| crystal | symmetry | case | theory | remark | result |
|---|---|---|---|---|---|
| tetragonal FePd4 | I4/m, No. 87 | (110) surface, 8.6 Å film | optPBE-vdW | - | work function 4.9 eV |
| Ba7Sb4O | C2/m | (001) surface, 9.7 Å film | GGA-PBEsol | - | E_vac − E_VBM 2.8 eV |
| orthorhombic Ca5InGa2 | Fmmm, No. 69 | neutral In self-interstitial (In_i), 32-atom cell | r2SCAN meta-GGA | - | mean density of states in a window of roughly ±0.4 eV centred on E_F 0.649 states/eV per atom |
| trigonal ZrNb2Si2C5 | P3m1, No. 156 | B incorporated on the C sublattice (BC) (next to 4 Nb), 1 in 20 | GGA-PBEsol | - | mean density of states in a window of roughly ±0.4 eV centred on E_F 0.295 states/eV per atom |
| hexagonal Nb4AuSiC2 | P-6m2, No. 187 | neutral missing Si atom (VSi), 32-atom cell, from the pure elements | PET-MAD-S 1.6 (machine-learned potential) | - | formation enthalpy 1.7 eV |
| orthorhombic Ru2B3C | Fmm2, No. 42 | - | DFT-LDA | doubtful: the cell and its end members may not have kept one structure | mixing enthalpy with respect to Pmmn RuB2 and Pmmn RuC2 130.7 meV/atom |
| Zn2SiGeP3Sb | P1 | - | HSE06 hybrid DFT | - | θ_D from elastic constants 396.9 K |
| hexagonal Y6GaSn2 | P-62m, No. 189 | neutral missing Sn atom (VSn), 27-atom cell | r²SCAN+rVV10 | - | mean density of states in a window of roughly ±0.4 eV centred on E_F 1.233 states/eV per atom |
| 1T-HfTe2 | - | Sb incorporated on the Te sublattice (SbTe), 1 in 18 | r²SCAN+D3(BJ) | - | mean density of states in a window of roughly ±0.4 eV centred on E_F 0.203 states/eV per atom |
| orthorhombic Cs2AgNbS4 | Fddd, No. 70 | (010) surface, 10.6 Å film | HISS+SOC | - | calculated lowest direct band-gap energy E_dir 2.853 eV |
| orthorhombic SrLa2Ir6Si6 | Fmmm, No. 69 | - | N12 | doubtful: it includes the strain energy of another functional's geometry | E_form -1.1 eV per atom |
| chalcopyrite ZnGeAs2 | I-42d, No. 122 | Cl incorporated on the As sublattice (ClAs), 1 in 16 | GGA-PBEsol | doubtful | M_tot per cell 0.102 Bohr magnetons; largest atomic spin magnetic moment 0.013 Bohr magnetons |
| tetragonal Hf2FeIr2CuGa2 | P-4m2, No. 115 | Zr incorporated on the Hf sublattice (ZrHf), 25% Zr | r2SCAN meta-GGA | - | mean density of states in a window of roughly ±0.4 eV centred on E_F 0.472 states/eV per atom; spin polarisation of the electronic states near the Fermi level 12.02 % |
| tetragonal LaSc2Al3 | P4/mmm, No. 123 | (110) surface, 9.8 Å film | DFT-LDA | - | mean density of states in a window of roughly ±0.2 eV centred on E_F 0.645 states/eV per atom |
| monoclinic Sr3Mg2Zn7 | C2/m, No. 12 | - | GGA-PBEsol | - | average volume per atom 21 Å3/atom |
| Ir4CuAl3 | Fmmm | - | HSE06 hybrid DFT | - | average volume per atom 13 Å3/atom |
| Fe2Al | I4/mmm | (110) surface, 10.1 Å film | SevenNet-l3i5 (machine-learned potential) | - | surface energy γ 1.7 J/m^2 |
| triclinic ZnGa2SSe3 | P1, No. 1 | neutral missing Se atom (VSe) (site 2 of 3), 35-atom cell | HSE06 hybrid DFT | - | calculated max. energy gap near E_F 2.570 eV; calculated gap between the highest occupied and lowest unoccupied levels 2.570 eV |
| Sr2Cu3O5 | Cmmm | - | HSE06 hybrid DFT | - | mean density of states in a window of roughly ±0.2 eV centred on E_F 0.251 states/eV per atom |
| tetragonal LiAg3Cl4 | I-42m, No. 121 | S incorporated on the Cl sublattice (SCl), 12.5% S | HSE06 hybrid DFT | - | calculated max. energy gap near E_F 2.746 eV; calculated gap between the highest occupied and lowest unoccupied levels 0.000 eV |
| Hf2S3Se | P21/m | sheet, 2 layers | rVV10 | - | cleavage energy E_cl 0.4 J/m^2 |
| rhombohedral TaIr3 | R-3m, No. 166 | Nb incorporated on the Ta sublattice (NbTa) (site 1 of 2), 1 in 12 | GGA-PBEsol | - | mean density of states in a window of roughly ±0.4 eV centred on E_F 0.410 states/eV per atom |
| monoclinic Pd8SnSb2 | C2/m, No. 12 | (110) surface, 7.8 Å film | HSE06 hybrid DFT | - | calculated band-gap energy 0.0 eV |
| Y4ZrSi3 | P-31m | Hf substituting for Zr, 1 in 4 | SevenNet-0 (machine-learned potential) | - | substitution energy 0.1 eV |